When the gas-phase dissociative electron attachment e⁻ + Al(CH2SiMe3)Cl2 → Al(CH2SiMe3)Cl + Cl⁻ is calculated with CCSD(T)//ωB97X-D3(BJ) (remark: not checked against measurements), the reaction threshold energy from thermochemistry at 0 K is 1.58 eV.
We ran PBE0-D3(BJ)//ωB97X-D3(BJ) on the gas-phase dissociative ionization e⁻ + Ni(OH)(dmap) → Ni(OH)⁺ + dmap + 2 e⁻ (dmap: 1-dimethylamino-2-propoxo) (remark: not checked against measurements) and found that its reaction threshold energy from thermochemistry at 0 K is 12.63 eV.